Calculated properties

compound, space group, functional, result
Fe2IrCl8, Cm, r2SCAN+U+rVV10, average QTAIM charge of Fe 1.44 e; average QTAIM charge of Ir 1.05 e; average QTAIM charge of Cl -0.49 e
Ac2UAs2N2, C2/m, DFT-r2SCAN, average QTAIM charge of Ac 1.99 e; average QTAIM charge of U 2.15 e; average QTAIM charge of As -1.54 e; average QTAIM charge of N -1.53 e
orthorhombic KPdRhF6, Imma, DFT-r2SCAN, average QTAIM charge of K 0.94 e; average QTAIM charge of Pd 1.32 e; average QTAIM charge of Rh 1.68 e; average QTAIM charge of F -0.66 e
orthorhombic SrNb2S4, Pbcm, DFT-r2SCAN, average QTAIM charge of Sr 1.53 e; average QTAIM charge of Nb 1.53 e; average QTAIM charge of S -1.15 e
monoclinic Na2Sr3Cl8, C2/m, r2SCAN+rVV10, average QTAIM charge of Na 0.89 e; average QTAIM charge of Sr 1.62 e; average QTAIM charge of Cl -0.83 e
CeNBr, P4/nmm, r2SCAN+rVV10, average QTAIM charge of Ce 2.07 e; average QTAIM charge of N -1.39 e; average QTAIM charge of Br -0.68 e
orthorhombic YMoRu, Imma, DFT-r2SCAN, average QTAIM charge of Y 1.56 e; average QTAIM charge of Mo -0.24 e; average QTAIM charge of Ru -1.32 e
rhombohedral Y2Ru3Zn, R-3m, DFT-r2SCAN, average QTAIM charge of Y 1.57 e; average QTAIM charge of Ru -0.96 e; average QTAIM charge of Zn -0.24 e
Fr2CaBr4, I4/mmm, r2SCAN+rVV10, average QTAIM charge of Fr 0.86 e; average QTAIM charge of Ca 1.55 e; average QTAIM charge of Br -0.82 e
monoclinic BaSI, C2/m, r2SCAN+rVV10, average QTAIM charge of Ba 1.50 e; average QTAIM charge of S -0.75 e; average QTAIM charge of I -0.75 e
Ca2MnN2, C2/m, DFT-r2SCAN, average QTAIM charge of Ca 1.41 e; average QTAIM charge of Mn 0.64 e; average QTAIM charge of N -1.73 e
rhombohedral Ba3Mn2RuO9, R3m, r2SCAN+U, average QTAIM charge of Ba 1.63 e; average QTAIM charge of Mn 1.93 e; average QTAIM charge of Ru 1.80 e; average QTAIM charge of O -1.17 e
monoclinic CaCu2, C2/m, DFT-r2SCAN, average QTAIM charge of Ca 1.34 e; average QTAIM charge of Cu -0.67 e
Sr2CuAl7, P-4m2, DFT-r2SCAN, average QTAIM charge of Sr 1.32 e; average QTAIM charge of Cu -0.99 e; average QTAIM charge of Al -0.24 e
orthorhombic Ac2RhSi3, Fmmm, DFT-r2SCAN, average QTAIM charge of Ac 1.67 e; average QTAIM charge of Rh -1.26 e; average QTAIM charge of Si -0.69 e
NbV2C, Cmcm, DFT-r2SCAN, average QTAIM charge of Nb 0.59 e; average QTAIM charge of V 0.62 e; average QTAIM charge of C -1.82 e
orthorhombic CsLaTiS4, P212121, r2SCAN+rVV10, average QTAIM charge of Cs 0.84 e; average QTAIM charge of La 1.94 e; average QTAIM charge of Ti 1.77 e; average QTAIM charge of S -1.14 e
CdSiP2, I-42d, DFT-r2SCAN, average QTAIM charge of Cd 0.66 e; average QTAIM charge of Si 2.13 e; average QTAIM charge of P -1.39 e
SnTe2, I4/mmm, r2SCAN+rVV10, average QTAIM charge of Sn 0.73 e; average QTAIM charge of Te -0.36 e
cubic Rh2ZnIn, Fm-3m, DFT-r2SCAN, average QTAIM charge of Rh -0.59 e; average QTAIM charge of Zn 0.46 e; average QTAIM charge of In 0.73 e
orthorhombic BaSm2CoO5, Immm, r2SCAN+U, average QTAIM charge of Ba 1.55 e; average QTAIM charge of Sm 2.12 e; average QTAIM charge of Co 1.31 e; average QTAIM charge of O -1.42 e
orthorhombic Ba2GeTeSe5, Cmc21, r2SCAN+rVV10, average QTAIM charge of Ba 1.47 e; average QTAIM charge of Ge 0.79 e; average QTAIM charge of Te 0.57 e; average QTAIM charge of Se -0.86 e
PaZr4S8, R-3m, DFT-r2SCAN, average QTAIM charge of Pa 2.13 e; average QTAIM charge of Zr 1.96 e; average QTAIM charge of S -1.24 e
orthorhombic K2TiSeS2, Cmcm, r2SCAN+rVV10, average QTAIM charge of K 0.83 e; average QTAIM charge of Ti 1.79 e; average QTAIM charge of Se -1.12 e; average QTAIM charge of S -1.16 e
orthorhombic InTa2S4, Imm2, DFT-r2SCAN, average QTAIM charge of In 0.71 e; average QTAIM charge of Ta 1.76 e; average QTAIM charge of S -1.06 e
rhombohedral La2ZnZrO6, R-3, DFT-r2SCAN, average QTAIM charge of La 2.13 e; average QTAIM charge of Zn 1.37 e; average QTAIM charge of Zr 2.59 e; average QTAIM charge of O -1.37 e
Cu15Si4-type Li15Ge4, -, DFT-r2SCAN, average QTAIM charge of Li 0.84 e; average QTAIM charge of Ge -3.16 e
RhIrAs6, C2/m, DFT-r2SCAN, average QTAIM charge of Rh -0.12 e; average QTAIM charge of Ir -0.26 e; average QTAIM charge of As 0.06 e
orthorhombic Fe3B4, Immm, DFT-r2SCAN, average QTAIM charge of Fe 0.58 e; average QTAIM charge of B -0.44 e
orthorhombic EuZnGeS4, Fddd, DFT-r2SCAN, average QTAIM charge of Eu 1.60 e; average QTAIM charge of Zn 0.94 e; average QTAIM charge of Ge 1.37 e; average QTAIM charge of S -0.98 e
monoclinic NaPb2MoF8, P2/m, r2SCAN+U, average QTAIM charge of Na 0.92 e; average QTAIM charge of Pb 1.63 e; average QTAIM charge of Mo 2.18 e; average QTAIM charge of F -0.79 e
BaAg5Ga2, Immm, DFT-r2SCAN, average QTAIM charge of Ba 1.28 e; average QTAIM charge of Ag -0.27 e; average QTAIM charge of Ga 0.04 e